DFT results

one-shot HSE06 on r²SCAN+rVV10 orbitals and geometries run on slab model of the orthorhombic Pca21 HfO₂ (100) surface (free-standing, 6 cation layers), polar axis along c, 1×2 cell, no passivation, 2 Hf replaced by Nd with 1 vacant O site(s) per 51 Å² cell, dopants in the middle layers (remark: not checked against measurements; the doped film is only metastable; includes a rearrangement of a face) finished: Nd solution energy with hexagonal Nd₂O₃ as source and monoclinic HfO₂ as sink = 0.730 eV per Nd